When Al3BP4 (P-43m, #215) is calculated with PBEsol+D3, the maximum phonon frequency at Γ (simulation cell) is 605.3 1/cm and the mixing energy relative to BP and AlP in the F-43m structure is 150.9 meV atom⁻¹.
We ran LDA on ordered Ta0.5Nb0.5N (P-6, #174) and found that its near-Fermi-level density of states (DOS, window half-width ≈ 0.4 eV) is 0.130 states/eV per atom.
When the point defect Si(As) in In2SrAs2 (P6_3/mmc, #194) (1 out of 12) is calculated with PBEsol (remark: doubtful: the moment doesn't fit the electron count, so bands are partly filled on this k-mesh), the net spin magnetic moment per cell is 0.552 μB and the maximum atom-resolved spin moment is 0.032 μB.
When a two-dimensional structure of delta-GaSe (P6_3mc, #186) (4L) is calculated with LDA (remark: doubtful), the ionization energy is 5.46 eV. Measurements on GaSe (phase not stated) find an ionisation energy of 5.4 eV.
We ran PBE on the (11-20) 2H-Si0.5Ge0.5 surface (9.9 Å layer with hydrogen surface passivation) and found that its γ (relative to bulk and molecular H2) is 0.229 J/m^2.
We ran PBE+D3(BJ) on a two-dimensional structure of Hf2SSe2Te (Pm, #6) (4L) and found that its cleavage energy E_cl is 0.43 J/m^2.
We ran r2SCAN on C substituting for N (site 2 of 3) in Hf3Zr2N5 (C2/m) (1 in 15) and found that its near-Fermi-level density of states (DOS, window half-width ≈ 0.4 eV) is 0.287 states/eV per atom.
When the (110) AlZrC2 surface (P4/mmm, #123) (6.8 Å thick film) is calculated with LDA, the surface energy σ is 1.41 J/m^2.